First-principles data

With VASP (PBE), we obtain for C in Si(001) under +4% strain exposed to I at Δμ_I = −0.48 eV a surface energy per unit area of 0.727 J/m2, a surface-clearing potential of -1.04 eV, an average surface stress σ_s of -0.521 N/m, a distance to the nearest boundary in the phase diagram of 0.40 eV and an energy of segregation of -0.269 eV.